Computed values

Crystal, Space group, Case, Functional, Remark, Result
TiAu2, I4/mmm, -, DFT (PBE), -, D(E) averaged from about 0.2 eV below to about 0.2 eV above EF 0.565 states/eV per atom; mean Fermi speed 2.245 10⁵ m/s; DOS spin polarization near EF 39.06 %; maximum site-projected spin moment 0.270 Bohr magnetons
W2CuAl5, P4/mmm, "ε_[100] = +0.8%, uniaxial", DFT (PBEsol), -, "D(E) averaged from about 0.2 eV below to about 0.2 eV above EF 0.121 states/eV per atom; E_strained − E_unstrained 0.445 meV/atom; σ (uniaxial, tension positive) 1.354 GPa"
TiNbSi2, Immm, "under biaxial strain of +1% in the (001) plane, other dimensions fixed", optB86b-vdW, -, D(E) averaged from about 0.2 eV below to about 0.2 eV above EF 0.480 states/eV per atom; mean Fermi speed 5.405 10⁵ m/s
GeReS2Se2, P3m1, using the PdReS2Se2 cell parameters, DFT-LDA, -, D(E) averaged from about 0.2 eV below to about 0.2 eV above EF 0.654 states/eV per atom; DOS spin polarization near EF 26.51 %; maximum site-projected spin moment 0.454 Bohr magnetons
ordered NiGe0.5Si0.5, Pmc21, +1.2% equibiaxial strain in (001), DFT (PBEsol), -, D(E) averaged from about 0.2 eV below to about 0.2 eV above EF 0.293 states/eV per atom; direction-averaged in-plane stress σip (positive for tension) 3.005 GPa
ZrTiN2, P4/mmm, -1.5% uniaxial strain along [001], WC, -, D(E) averaged from about 0.2 eV below to about 0.2 eV above EF 0.394 states/eV per atom; mean Fermi speed 7.690 10⁵ m/s
VNb2CN2, P-6m2, -, WC, -, D(E) averaged from about 0.2 eV below to about 0.2 eV above EF 0.418 states/eV per atom
PtPdNi2Si4, Pm, +1% biaxial strain in the (010) plane, DFT (PBEsol), -, D(E) averaged from about 0.2 eV below to about 0.2 eV above EF 0.332 states/eV per atom; E_strained − E_unstrained 1.561 meV/atom; direction-averaged in-plane stress σip (positive for tension) 2.005 GPa
Ge4SiC3, P3m1, -, GFN1-xTB (tight binding), -, D(E) averaged from about 0.2 eV below to about 0.2 eV above EF 0.345 states/eV per atom
Ti3SeS2, P-6m2, "ε_[0001] = +1%, uniaxial", DFT (PBEsol), doubtful, D(E) averaged from about 0.2 eV below to about 0.2 eV above EF 0.198 states/eV per atom
NiAs-type MoN, P63/mmc, +2.25% equibiaxial strain in (0001), DFT-LDA, -, D(E) averaged from about 0.2 eV below to about 0.2 eV above EF 0.462 states/eV per atom; mean Fermi speed 6.843 10⁵ m/s
B2 MgTl, Pm-3m, -, DFT (PBEsol), -, D(E) averaged from about 0.2 eV below to about 0.2 eV above EF 0.378 states/eV per atom; mean Fermi speed 13.16 10⁵ m/s